Calculated properties

1. C interstitial at the asymmetric 70° (10 -6 -4 1)/(8 -6 -2 -9) grain boundary in hcp Ru, site no. 79 of 94 in order of increasing energy from a machine-learning potential, 0.99 solutes per nm²: DFT (r2SCAN) shortest C-Ru distance 1.97 Å, Bader charge of the C solute -0.87 e, Voronoi volume of the C solute 8.2 Å³
2. C in an interstitial site of the Σ3 (112)[1-10] symmetric tilt boundary of CsCl-type RuAl, GB solute coverage = 1.15 atoms nm⁻²: DFT (r2SCAN) shortest C-Ru distance 1.95 Å, shortest C-Al distance 2.02 Å, Bader charge of the C solute -1.52 e, expansion normal to the boundary, relative to the clean one 0.07 Å